{"formula": "CsRbSn2O3", "sg": "R-3m", "case": "at 6 GPa", "xc": "HSE06 hybrid DFT", "calculated VBM–CBM gap [eV]": 1.23}
{"formula": "Zr2PdAl3", "sg": "No. 166", "xc": "r2SCAN meta-GGA", "ab-plane electron-phonon resistivity at room temperature [uOhm cm]": 48.24, "phonon contribution to the c-axis resistivity at room temperature [uOhm cm]": 27.84, "λ_e-ph": 0.334, "average distance an electron travels between collisions at room temperature [nm]": 4.821}
{"formula": "Cd3HgZn2Te6", "sg": "P3m1", "xc": "Stillinger-Weber (force field)", "minimum optical phonon frequency ω_min at the Γ point (imaginary modes negative) [1/cm]": 22.63}
{"formula": "La6As2SbBiP2", "sg": "No. 12", "xc": "DFT (PBEsol)", "longitudinal wave speed c_L in a polycrystal [km/s]": 4.264, "aggregate shear-wave velocity V_S [km/s]": 2.430, "Debye temperature Θ_D from the average sound velocity [K]": 259.1}
{"formula": "Ge3Si2C", "sg": "No. 119", "xc": "LAK", "remark": "doubtful: it includes the strain energy of another functional's geometry", "heat of formation [eV/atom]": 0.43}
{"formula": "NiIn4", "sg": "No. 221", "xc": "DFT (PBEsol)", "electronic density of states near the Fermi level (within about 0.2 eV) [states/eV per atom]": 0.534, "arithmetic mean of the Voigt and Reuss shear moduli [GPa]": 19.66, "E_Hill [GPa]": 53.18, "elastic stiffness coefficient c11 [GPa]": 120.7, "elastic stiffness coefficient c12 [GPa]": 29.80, "elastic stiffness coefficient c44 [GPa]": 10.33}
{"formula": "SrPbMgO2ICl", "sg": "Cm", "xc": "mBJ", "average electron effective mass [mₑ]": 0.83}
{"formula": "Ca2ZnTe2S", "sg": "Immm", "xc": "SevenNet-0 (machine-learned potential)", "compression modulus [GPa]": 44}
{"formula": "HfSSe", "sg": "No. 156", "case": "biaxial ε_∥ = -0.8%, (0001) plane", "xc": "PET-OMat-S+D3(BJ) (machine-learned potential)", "energy relative to the unstrained structure [meV atom⁻¹]": 1.353, "average in-plane normal stress (+ tensile, − compressive) [GPa]": -1.196}
{"formula": "Mo3Cr", "sg": "No. 71", "case": "biaxial ε_∥ = +2%, (001) plane", "xc": "SevenNet-0 (machine-learned potential)", "remark": "doubtful: it relaxed to a cell whose proportions differ from the given one's by over 8%; without LO-TO splitting", "top zone-centre optical mode [1/cm]": 237}
{"formula": "AgB", "sg": "No. 164", "xc": "DFT-LDA", "electronic density of states near the Fermi level (within about 0.2 eV) [states/eV per atom]": 0.353, "mean carrier speed at the Fermi energy [10⁵ m/s]": 8.138}
{"formula": "GaAl2P3", "sg": "No. 119", "case": "biaxial ε_∥ = -1%, (001) plane", "xc": "PBEsol+D3(BJ)", "volume [Å³/atom]": 19.9}
{"formula": "Al2In2P3Sb", "sg": "No. 25", "xc": "PET-OMat-S (machine-learned potential)", "compression modulus [GPa]": 61}
{"formula": "YCuSi", "sg": "No. 189", "xc": "DFT (PBEsol)", "elastic stiffness coefficient c33 [GPa]": 198.4, "elastic stiffness coefficient c44 [GPa]": 89.79, "isotropic Poisson ratio (VRH)": 0.251, "longitudinal wave speed c_L in a polycrystal [km/s]": 5.743, "aggregate shear-wave velocity V_S [km/s]": 3.313, "Debye temperature Θ_D from the average sound velocity [K]": 422.6}
{"formula": "TiMoN", "sg": "No. 129", "case": "lattice parameters set to HfMoN values", "xc": "SG4", "minimum optical phonon frequency ω_min at the Γ point (imaginary modes negative) [1/cm]": 133.9}
{"formula": "HfSn2", "sg": "Cmcm", "xc": "MACE-MPA-0 (machine-learned potential)", "volume [Å³/atom]": 22.6}
{"formula": "CuO", "sg": "P42/mmc", "xc": "MACE-MPA-0 (machine-learned potential)", "minimum optical phonon frequency ω_min at the Γ point (imaginary modes negative) [1/cm]": 141.6}
{"formula": "Lu3BiO3", "sg": "No. 12", "xc": "MACE-MPA-0 (machine-learned potential)", "remark": "doubtful: it relaxed to a cell whose proportions differ from the given one's by over 8%", "volume [Å³/atom]": 18.0}
{"formula": "CaTi2Ir2", "sg": "No. 139", "case": "at 2.5 gigapascals", "xc": "optB88-vdW", "electronic density of states near the Fermi level (within about 0.2 eV) [states/eV per atom]": 0.831}
{"formula": "Sr3CoO6", "sg": "No. 12", "xc": "r2SCAN meta-GGA", "magnetic moment [μB/atom]": 0.30}
{"formula": "Si4CGe3", "sg": "No. 115", "xc": "HSE06 hybrid DFT", "minimum optical phonon frequency ω_min at the Γ point (imaginary modes negative) [1/cm]": 88.92}
{"formula": "LiBaSeH", "sg": "No. 129", "xc": "mBEEF", "average electron effective mass [mₑ]": 0.44}
{"formula": "ScCu4Al", "sg": "No. 216", "xc": "r2SCAN meta-GGA", "electronic density of states near the Fermi level (within about 0.2 eV) [states/eV per atom]": 0.146}
{"formula": "Rb2AuCl", "sg": "Cmcm", "case": "+1.2% uniaxial strain along [010]", "xc": "DFT (PBEsol)", "remark": "without LO-TO splitting", "top zone-centre optical mode [1/cm]": 141}